Within DFT (PBEsol), the band of the O-H stretch of weakly hydrogen-bonded OH bonded to Si (one mode per cell) at the reacting site before the step O-SiMe3* + ZnEt2 → O-ZnEt* + SiMe3Et (earlier: SiMe3(NMe2) binds at O-H and loses NMe2 as HNMe2) on OH-terminated α-cristobalite SiO2(101) with 4.9 single Si-OH groups per nm² (cell area 1.6 nm²) (remark: not checked against measurements; rough, from few k-points) is found to have an infrared band strength per cell, summed over the two in-plane axes of 420 km/mol.